DFT results

SrCdAsI (Pmm2)
functional: PBEsol
remark: doubtful
orientationally averaged effective hole mass (harmonic average): 2.167 mₑ

La<sub>2</sub>ScFeO<sub>6</sub> (R-3), at 20 GPa
functional: PBEsol+U
maximum site-projected spin moment: 4.026 Bohr magnetons

IrAgCuAl9 (P4mm), +1.5% biaxial strain in the (001) plane
functional: PBEsol+SOC
DOS near E<sub>F</sub> (about ±0.4 eV): 0.350 states/eV per atom

Ga7BP8 (Pm), on the lattice of Ga7BAs8
functional: PBEsol
calculated smallest valence-to-conduction band gap at the same k-point: 0.750 eV